Calculated properties

We ran r²SCAN+rVV10 on monoclinic Ca3Sr2Ba4 (C2/m, #12) and found that its near-Fermi-level density of states (DOS, window half-width ≈ 0.2 eV) is 1.473 states/eV per atom.

When a (10-10) slab of trigonal Zr2N (P-3m1, #164) (8.5 Å film) is calculated with HSE06, the work function is 3.15 eV.

We ran r²SCAN on a neutral vacancy on the O sublattice in tetragonal CoK5SeO2 (P4/mmm, #123) (36-atom cell, from the pure elements) and found that its defect formation enthalpy ΔHf is 6.09 eV.

When rhombohedral PbPdF6 (R-3, #148) is calculated with PBEsol, the calculated largest energy gap near the Fermi level is 1.599 eV and the calculated HOMO-LUMO energy gap ΔEHL is 1.599 eV.

We ran GAM on a Hf atom occupying a Ti lattice site in orthorhombic Ti2ZrN (Cmmm, #65) (1 in 18) (remark: doubtful: it includes the strain energy of another functional's geometry) and found that its energy of substitution is 0.22 eV.

When the (101) surface of Y5Sc4Rh4 (I4/m) (11.8 Å film) is calculated with r²SCAN, the work function is 3.06 eV.

When a (010) slab of monoclinic CuAgBa2 (P2_1/m, #11) (9.3 Å film) is calculated with r²SCAN, the work function is 2.47 eV.

When a (110) slab of cubic GaInLaCa (F-43m, #216) (8.0 Å film) is calculated with HSE06, the near-Fermi-level density of states (DOS, window half-width ≈ 0.2 eV) is 0.471 states/eV per atom.

When a two-dimensional crystal of orthorhombic Mo2SSe3 (Pmc2_1, #26) (1 layer) is calculated with HSE06+D3 (remark: doubtful), the VBM depth below vacuum is 6.03 eV.

We ran PBEsol on monoclinic Al4Ga4AsPSb6 (Cm, #8) and found that its average volume per atom is 27.1 A^3/atom.

We ran PBEsol on a (11-20) slab of trigonal Al2CrNb3C2 (P3m1, #156) (4.6 Å film) and found that its work function is 3.80 eV.

We ran r²SCAN on a neutral Al antisite on the P site (next to 2 Al and 2 Ga) in tetragonal AlGa4P4As (I-4m2, #119) (50-atom cell) and found that its net spin magnetisation per cell is 2 μB and its maximum local spin moment is 0.283 μB.

When rhombohedral CrCsSe2 (R3m, #160) is calculated with r²SCANh, the calculated electronic band gap is 1.86 eV.

We ran HSE03 on a (010) slab of monoclinic Ga2InBAs4 (Cm, #8) (9.8 Å film) and found that its E_vac − E_CBM is 4.12 eV.

We ran r²SCAN on a neutral Cu antisite on the Ag site in orthorhombic Cu2AgAu4 (Pbam, #55) (28-atom cell) and found that its mean outward relaxation of the nearest neighbours around the defect is -0.173 Å and its max. displacement of host atoms is 0.943 Å.

When a thin film exposing the (10-11) face of Cr6Ta7 (about 8 Å thick) is calculated with r²SCAN, the work function is 4.12 eV.

When a S atom occupying an As lattice site (next to 2 B) in orthorhombic GaIn2BAs4 (Pmm2, #25) (1 in 16) is calculated with r²SCAN, the net spin magnetisation per cell is 0.926 μB and the maximum local spin moment is 0.316 μB.

We ran r²SCAN on an As atom occupying a Si lattice site in hexagonal V3C2Si (P6_3/mmc, #194) (1 in 8) and found that its energy of substitution is 0.37 eV.

We ran r²SCAN on a neutral Pt vacancy in NbMo5Pt2 (P-4m2) (32-atom cell) and found that its near-Fermi-level density of states (DOS, window half-width ≈ 0.4 eV) is 0.978 states/eV per atom.

When rhombohedral Zn2CuBa (R-3m, #166) is calculated with r²SCAN+SOC, the near-Fermi-level density of states (DOS, window half-width ≈ 0.2 eV) is 0.599 states/eV per atom and the mean magnitude of the group velocity on the Fermi surface is 5.367 10⁵ m/s.

We ran r²SCAN on a Ti atom occupying a Cd lattice site in stannite copper cadmium tin sulfide (I-42m, #121) (1 in 4) and found that its unit-cell edge length a is 5.596 Å, its lattice parameter c is 10.79 Å, its average nearest-neighbor distance at the 4-coordinate dopant site is 2.314 Å and its volume change per atom is -0.379 %.

We ran HISS on a Cl atom occupying a Se lattice site (site 4 of 5) in triclinic ReMo4S5Se5 (P1, #1) (1 in 10) (remark: doubtful: the cells may differ in a second way, such as a distortion that only some of them made, so their differences needn't come from the stated change) and found that its net spin magnetisation per cell is 1 μB and its maximum local spin moment is 0.859 μB.

When a (001) slab of Gd2S3-type yttrium oxide (19.2 Å film) is calculated with PBEsol, the surface energy is 1.94 J/m². In experiments on Y2O3 (cubic, Ia-3), the mean surface energy is 1.66 J/m² (surface enthalpy).

When a Ge atom occupying a P lattice site (site 1 of 2) in monoclinic In6P2As3Sb (C2, #5) (1 in 6) is calculated with r²SCAN, the energy of substitution is 1.32 eV.

When Zr6MoRh (I4/mmm) is calculated with PET-OMAD-S (machine-learned potential), the average volume per atom is 19.7 A^3/atom.

We ran r²SCAN+D3(BJ) on a (11-20) slab of trigonal Cd2Mg2S3Te (P3m1, #156) (6.3 Å film) and found that its surface energy is 0.53 J/m².

When a (101) slab of tetragonal Ta2HfGe2 (P4/mbm, #127) (12.5 Å film) is calculated with optB88-vdW, the work function is 4.20 eV.

We ran HISS on a (11-20) slab of trigonal Ag2SrTe2 (P-3m1, #164) (13.9 Å film) and found that its E_vac − E_CBM is 2.83 eV.

We ran r²SCAN on a Zr atom occupying a Fe lattice site (4-fold site) in cubic iron(II,III) oxide (Fd-3m, #227) (16.7% Zr) and found that its near-Fermi-level density of states (DOS, window half-width ≈ 0.4 eV) is 0.515 states/eV per atom, its spin polarisation in the vicinity of the Fermi level is -100 %, its net spin magnetisation per cell is 22 μB and its maximum local spin moment is 3.805 μB.

We ran LDA on a (001) slab of scheelite-type calcium molybdate (5.7 Å film) and found that its surface energy is 0.70 J/m².

When Nb8InHgAl2C4 (Imm2) is calculated with r²SCAN, the calculated electronic band gap is 0.00 eV.

We ran PBEsol on a neutral vacancy on the Sb sublattice (site 4 of 4) in monoclinic Al8PAs3Sb4 (Pm, #6) (32-atom cell) (remark: doubtful) and found that its net spin magnetisation per cell is 0.325 μB and its maximum local spin moment is 0.035 μB.